DFT results

With r²SCAN+rVV10, we obtain for LaGaSe2 [Pm] a nearest-neighbour Ga–Se distance of 2.47 Å and a nearest-neighbour La–Se distance of 3.07 Å.

With r²SCAN, we obtain for Hf2NbZn [P4/mmm] a lightness (L*) of 79, an a* of 1, a color parameter b* of 0.00 and a C*ab of 1.

With r²SCAN+U shifted to the HSE06 gap, we obtain for CaNiO(AsO4) [P212121] an a-axis refractive index at 589 nm of 2.62, a nb(589 nm) of 2.11 and a nc(589 nm) of 2.20.

Calculations on Na3LaY2Te6 [C2/m] with r²SCAN+rVV10 yield an energy above the ground-state hull of 4 meV per atom, an E_coh of 4.21 eV atom⁻¹, a crystal density of 4.96 g/cc and a formation energy per atom including spin-orbit coupling of -1.588 eV atom⁻¹.

Calculations on Pt2IrO6 [C2/m] with r²SCAN+rVV10 yield a net spin moment of 0.0 μB per atom.

Calculations on LaRhSi [P213] with r²SCAN yield an interband ε2 at 3 eV of 13 and an interband ε2 at 5 eV of 7.0.

Calculations on Sc2Mo2Ge2C [C2/m] with r²SCAN yield a formation enthalpy of -0.5 eV atom⁻¹.

With r²SCAN, we obtain for Y2Hf2Sn2N [I4/mmm] a formation enthalpy of -1.1 eV atom⁻¹.

Calculations on α-krypton difluoride with r²SCAN+rVV10 yield a m* of holes parallel to the (001) plane of 4.7 m_e and a hole eff. mass (c direction) of 2.3 m_e.

With r²SCAN+rVV10, we obtain for C6H18Cl2N18O4Zn [P3] a mean Bader effective charge QB of Zn of 1.30 e, a mean Bader effective charge QB of C of 1.36 e, a mean Bader effective charge QB of O of -1.06 e, a mean Bader effective charge QB of N of -0.83 e, a mean Bader effective charge QB of H of 0.40 e and a mean Bader effective charge QB of Cl of 1.28 e.

Calculations on Sc3Sn2 [P4/mbm] with r²SCAN yield a DOS at EF with SOC of 0.95 per eV per atom.

With r²SCAN, we obtain for PdPt2B [Cmcm] a bulk modulus B0 of 229 GPa.

Calculations on Hf2Zr3In3 [Immm] with r²SCAN yield a DOS at EF of 0.70 per eV per atom.

With r²SCAN+rVV10, we obtain for La6Si2AsTe3 [C2/m] a lightness (L*) of 63, an a* of -3, a color parameter b* of -4 and a C*ab of 5.

With r²SCAN, we obtain for Bi3In4S10 [P-1] a conduction-band effective mass at 5° from the a axis of 0.33 m_e, an effective mass of electrons (24° from the normal to the a–c plane) of 0.38 m_e and an electron mass 7° off the [011] direction of 0.68 m_e.

Calculations on Mg2Pd4InSb [R-3m] with r²SCAN yield an atomic volume of 17 Å³/atom.